formula & space group & system & functional & remark & conduction-band effective mass [m_0] & experiment \\
\hline
BiSbSeTe2 & - & 2D form, +4.5% uniaxial strain in its plane, at right angles to a shortest lattice vector, other dimensions held & PW91 & - & 0.10 & - \\
Ge3SiO8 & C2/m & -1% uniaxial strain along [001] & PBE & - & 0.27 & - \\
ordered Zr0.5Ti0.5O2 & P2_12_12, No. 18 & - & MS2 & - & 4.30 & - \\
YScIn2N4 & Cm, No. 8 & - & r2SCAN & - & 0.18 & - \\
Li2TaNbO6 & R3 & +3.6% uniaxial strain along [0001], other dimensions held & PBEsol & - & 1.29 & - \\
TiSn2S4Se2 & - & sheet & r2SCAN & doubtful & 1.40 & - \\
CsKNiF6 & F-43m, No. 216 & - & LDA & - & 2.91 & - \\
Ta2O5 & C2/m, No. 12 & - & PBE & - & 0.45 & - \\
ScTaO4 & P-4m2, No. 115 & - & PBE & doubtful & 0.69 & - \\
ordered YSc0.5In0.5N2 & I4/mmm, No. 139 & - & PBE & - & 0.12 & - \\
ordered MoS0.25Se1.75 & P3m1, No. 156 & +2% biaxial strain in the (0001) plane & rev-vdW-DF2 & - & 0.67 & - \\
ordered In0.75Ga0.25Te0.5Se0.5 & P3m1, No. 156 & -1% uniaxial strain along [1-100] & PBE+D3(BJ) & - & 0.06 & - \\
ordered Sn0.5Si0.5O2 & Cmmm, No. 65 & - & r2SCAN & - & 0.30 & - \\
MgZn5Se3Te3 & P3m1 & - & WC & - & 0.10 & - \\
Cu2InAlO4 & C2/m & +1.6% uniaxial strain along [010] & LDA & - & 0.54 & - \\
WZ AlAs & - & - & GLLB-SC & doubtful & 0.32 & AlAs (zinc blende, F-43m): electron mass 0.71 m_e (density-of-states) \\